Calculated properties

Calculations on Fe on the Co site (Fe_Co) (site 2 of 2) in Co4 Hf3 Si6 Zr3 [Amm2] (sublattice concentration 1/12) with hybrid DFT (HSE06) (remark: doubtful: it includes the strain energy of another functional's geometry) yield a ΔE_sub of 1.06 eV. With DFT (r2SCAN), we obtain for Pb on the Ge site (Pb_Ge) (4-fold site) in Ba1 Ge3 Ir1 [I4mm] (sublattice concentration 1/15) a ΔE_sub of 0.60 eV. With AM05, we obtain for S substituting for Se in YScSe2 [R-3m] (1 in 14) (remark: doubtful: it includes the strain energy of another functional's geometry) a ΔE_sub of -0.59 eV. With DFT (PBEsol), we obtain for Au on the Al site (Au_Al) in chalcopyrite copper aluminum disulfide [I-42d] (sublattice concentration 1/8) a ΔE_sub of 3.41 eV. With hybrid DFT (HSE06), we obtain for As on the P site (As_P) (site 2 of 2) in ZrP (zirconium monophosphide) [R3m] (sublattice concentration 1/14) a ΔE_sub of 0.73 eV. Calculations on Be on the Ge site (Be_Ge) in GeS2 (germanium disulfide) [I-42d] (sublattice concentration 1/10) with SevenNet-l3i5 (machine-learned potential) yield a ΔE_sub of 0.80 eV. With r2SCAN+rVV10, we obtain for W on the Nb site (W_Nb) in NbAs2 (niobium diarsenide) [C2/m] (sublattice concentration 1/16) (remark: doubtful) a ΔE_sub of 1.55 eV. Calculations on Cd on the Mg site (Cd_Mg) (next to 12 Mg) in Mg3 Ru1 Sc2 [P4/mmm] (sublattice concentration 1/27) with DFT (PBEsol) yield a ΔE_sub of -0.28 eV. With MS1, we obtain for Pb on the In site (Pb_In) (next to 2 P and 2 Sb) in ordered InP0.75Sb0.25 [Pmm2] (sublattice concentration 1/16) (remark: doubtful: it includes the strain energy of another functional's geometry) a ΔE_sub of 1.25 eV. Calculations on Ga substituting for Tl in AuTlS2 [P4/mbm] (1 in 8) with hybrid DFT (HSE06) (remark: doubtful: it includes the strain energy of another functional's geometry) yield a ΔE_sub of 0.80 eV. With PET-OMat-S+D3(BJ) (machine-learned potential), we obtain for Al on the Sn site (Al_Sn) in Mg1 Pb1 S3 Sn1 [P3m1] (sublattice concentration 1/4) a ΔE_sub of -0.08 eV. Calculations on Ni on the Co site (Ni_Co) in Co1 Ir1 W2 [P4/mmm] (sublattice concentration 1/8) with SevenNet-0 (machine-learned potential) yield a ΔE_sub of -0.35 eV.